LiOH (space group R3m)
functional: DFT (r2SCAN)
calculated smallest direct gap: 5.545 eV

ordered Si$_{0.25}$Ge$_{0.75}$ (space group No. 187), +1% uniaxial strain along [1-100]
functional: B3PW91
calculated smallest direct gap: 1.239 eV

Pb$_2$ZrHfO$_6$ (space group No. 123)
functional: DFT (PBE)
mass density: 8.900 g cm⁻³
mean nearest-neighbour (NN) spacing: 2.257 angstrom
lattice parameter along the a axis: 5.905 angstrom
lattice parameter c: 4.174 angstrom
average distance from the Hf site to its 6 nearest neighbors: 2.083 angstrom

ordered CdS$_{0.125}$Se$_{0.875}$ (space group No. 6)
functional: PET-OMAD-S+D3(BJ) (machine-learned potential)
volume per atom: 26.8 Å³ per atom

SnGe$_2$Si$_3$N$_8$ (space group No. 5), +1% biaxial strain in the (001) plane
functional: DFT (PBEsol)
lattice parameter along the a axis: 9.575 angstrom
cell length b: 6.868 angstrom
lattice parameter c: 6.661 angstrom
mass density: 4.895 g cm⁻³
mean nearest-neighbour (NN) spacing: 1.779 angstrom
shortest Sn–X distance (X in the first shell): 1.991 angstrom

Zn4STe2Se (space group Pmm2)
functional: MACE-MPA-0 (machine-learned potential)
G$_{Hill}$: 23.05 GPa
Young's modulus E in the Hill approximation: 60.08 GPa
ν$_{VRH}$: 0.303
aggregate compressional wave velocity V$_P$: 4.021 km s⁻¹
transverse sound velocity v$_t$ of the polycrystalline aggregate: 2.137 km s⁻¹
Θ$_D$ (elastic): 240.6 K

ordered Zn$_{0.5}$Cd$_{0.5}$Te (space group No. 115)
functional: MACE-MPA-0 (machine-learned potential)
E$_f$: -0.48 eV atom⁻¹

MnCoNi$_6$ (space group No. 166)
functional: DFT (LDA)
density of states within about 0.2 eV of the Fermi energy: 1.464 states/eV per atom
DOS spin polarization near E$_F$: -27.40 %
largest atomic spin magnetic moment: 2.846 Bohr magnetons

ordered Si$_{0.5}$Ge$_{0.5}$ (space group No. 156), at 2 GPa
functional: GFN1-xTB (tight binding)
volume per atom: 22.5 Å³ per atom

ordered Hf$_{0.75}$Zr$_{0.25}$O$_2$ (space group No. 115)
functional: HSE06@PBE
calculated band gap: 6.43 eV

HfTa$_2$Nb$_2$C$_5$ (space group No. 160)
functional: DFT (r2SCAN)
lattice parameter along the a axis: 3.187 angstrom
lattice parameter c: 38.93 angstrom
mass density: 11.44 g cm⁻³
mean nearest-neighbour (NN) spacing: 2.240 angstrom

Ba$_2$SnTiO$_6$ (space group No. 123), +0.5% biaxial strain in the (110) plane
functional: DFT (PBEsol)
elastic strain energy: 0.574 meV/atom
avg. in-plane stress (+ = tension): 1.680 GPa

ZrSiO$_4$ (space group No. 44), +1.2% shear strain between [100] and [001]
functional: DFT (PBE)
electron effective mass m*: 0.68 m₀

CaPbTi$_2$O$_6$ (space group No. 99), +1.5% uniaxial strain along [110], other dimensions held
functional: DFT (PBE)
calculated smallest direct gap: 2.356 eV

InTe (space group No. 194)
functional: PBE+D3(BJ)
elastic constant C$_{33}$: 35.40 GPa
elastic constant C$_{44}$: 8.84 GPa

Sr$_2$ZrRuO$_6$ (space group No. 87), +2.4% uniaxial strain along [001]
functional: MACE-MPA-0 (machine-learned potential)
volume per atom: 13.6 Å³ per atom